{"compound": "Si3GeC6", "space_group": "Cm", "system": "+0.75% biaxial strain in the (100) plane", "method": "OFR2", "volume per atom [Å³ per atom]": 10.3}
{"compound": "stannite Cu2CdSiTe4", "space_group": "I-42m", "system": "+0.5% biaxial strain in the (001) plane", "method": "GLLB-SC", "calculated direct band gap [eV]": 1.125}